First-principles data

r2SCAN+rVV10 gives the reaction O-SiCl3* + N2H4 → O-SiCl2(NHNH2)* + HCl (co-reactant's ligand exchange; following O-H* + SiCl4 → O-SiCl3* + HCl; the grafted Si is bonded to one O of the surface) on α-cristobalite SiO2(101) with 4.9 single silanols per nm² (1.63 nm² cell) a d_Si–N (newly formed bond, final state) of 1.71 Å and a d_H–O (newly formed bond, final state) of 0.98 Å.